Calculated properties

Within HSE, Pca2₁ HfO2 with 3.12% Pb on cation sites, compensated by vacancies on 1.56% of O sites (stress-free, one quasi-random Hf31PbO63 cell) (remark: not checked against measurements) is found to have a calculated VBM–CBM gap (counting any defect levels) of 4.3 eV.
Zr-substituted perovskite SrTiO3 (1 Zr on Ti sites per 4 formula units) ((001) film clamped to the lattice of SrMoO3, space group P1) was studied in HSE06 on r2SCAN+rVV10 geometries (remark: not checked against measurements; for one orientation of the dopants), where its calculated VBM–CBM gap equals 3.9 eV.
Within HSE, Mg and Hf co-doped wurtzite GaN (12.5% and 12.5% of cation sites, respectively) (stress-free, one quasi-random Ga36Mg6Hf6N48 cell) (remark: this method missed its lab check) is found to have a calculated VBM–CBM gap (counting any defect levels) of 2.8 eV.
Within r2SCAN+rVV10, Gd,Ti-codoped t-Hf0.5Zr0.5O2 (P42/nmc) with 12.5% Gd and 6.25% Ti on the cation sublattice and 3.12% of O sites vacant for charge compensation (stress-free, one quasi-random Hf13Zr13Gd4Ti2O62 cell) (remark: not checked against measurements; the tetragonal cell is distorted, and is tetragonal only on average; 4f levels left out) is found to have a calculated VBM–CBM gap (counting any defect levels) of 3.8 eV.
lanthanum and niobium co-doped Hf0.5Zr0.5O2, antipolar orthorhombic phase (Pbca), at 12.5% and 12.5% of cation sites, respectively (stress-free, one quasi-random Hf12Zr12La4Nb4O64 cell) was studied in HSE06 on r2SCAN+rVV10 geometries (remark: not checked against measurements), where its calculated VBM–CBM gap (counting any defect levels) equals 4.2 eV.
Within r²SCAN, antipolar orthorhombic (Pbca) HfO2 with Sr on 3.12% of the cation sites and compensating vacancies on 1.56% of the O sites (clamped to the polar phase's (111) plane at +1% biaxial strain, in its own lowest orientation, one quasi-random Hf31SrO63 cell) (remark: not checked against measurements) is found to have a calculated VBM–CBM gap (counting any defect levels) of 4.7 eV.
Ce-doped tetragonal Hf0.5Zr0.5O2 (P42/nmc) with 6.25% of the cation sites substituted (stress-free, one quasi-random Hf15Zr15Ce2O64 cell) was studied in HSE (remark: not checked against measurements), where its calculated VBM–CBM gap (counting any defect levels) equals 4.4 eV.
AlN:Zn,V (33.3 and 16.7 cat%, respectively), layered hexagonal structure with the layers fixed flat (stress-free, one quasi-random Al24Zn16V8N48 cell) was studied in HSE06 on r2SCAN+rVV10 geometries (remark: this method missed its lab check), where its calculated VBM–CBM gap (counting any defect levels) equals 1.2 eV.
P42/nmc-phase ZrO2 whose cation sites are 6.25% Sc and whose O sites are 1.56% vacant, the vacancies compensating the dopant (clamped to the polar phase's (001) plane at +1% biaxial strain, in its own lowest orientation, one quasi-random Zr30Sc2O63 cell) was studied in HSE06 on r2SCAN+rVV10 geometries (remark: not checked against measurements), where its calculated VBM–CBM gap (counting any defect levels) equals 5.4 eV.
rutile TiO2 with 2 Al for Ti and 1 O vacancy in 16 formula units (lowest arrangement found, (101) film clamped to the lattice of IrO2, space group Cm) was studied in HSE06 on r2SCAN+rVV10 geometries (remark: not checked against measurements; the rutile cell can't hold a distortion that may lower it; functionals give different space groups; for one orientation of the dopants), where its calculated VBM–CBM gap equals 3.5 eV.
rhombohedral KNbO3 was studied in G0W0@PBEsol on r2SCAN+rVV10 geometries (remark: not checked against measurements; one mode may be slightly unstable), where its calculated VBM–CBM gap equals 3.9 eV.
La-substituted Al0.75Sc0.25N in the zinc blende structure, with a La cation site fraction of 2.08% (stress-free, one quasi-random Al35Sc12LaN48 cell) was studied in DFT-LDA (remark: the same calculation in HSE06 missed its lab check), where its calculated VBM–CBM gap (counting any defect levels) equals 2.4 eV.
Within GGA-PBEsol, antipolar orthorhombic Pbca HfO2 with a magnesium cation fraction of 3.12% and a compensating oxygen-vacancy concentration of 1.56% of O sites (clamped to the polar phase's (111) plane at +1% biaxial strain, in its own lowest orientation, one quasi-random Hf31MgO63 cell) (remark: not checked against measurements) is found to have a calculated VBM–CBM gap (counting any defect levels) of 3.8 eV.
Within GGA-PBEsol, graphitic-like hexagonal AlN (planarity enforced) with all-Y cation columns along c making up 25% of the cation sites (stress-free, Al36Y12N48 cell) (remark: the same calculation in HSE06 missed its lab check) is found to have a calculated VBM–CBM gap (counting any defect levels) of 1.4 eV.
Within HSE, polar o-phase HfO2 with Zr on 25% of cation sites, the dopants occupying neighbouring cation planes one after another, perpendicular to the Pca2_1 c axis (stress-free, Hf24Zr8O64 cell) is found to have a calculated VBM–CBM gap (counting any defect levels) of 5.8 eV.
Within HSE06 on r2SCAN+rVV10 geometries, P42/nmc-phase HfO2 whose cation sites are 6.25% Sc and whose O sites are 1.56% vacant, the vacancies compensating the dopant (clamped to the polar phase's (111) plane at 0% biaxial strain, in its own lowest orientation, one quasi-random Hf30Sc2O63 cell) (remark: not checked against measurements; the tetragonal cell is distorted, and is tetragonal only on average) is found to have a calculated VBM–CBM gap (counting any defect levels) of 5.9 eV.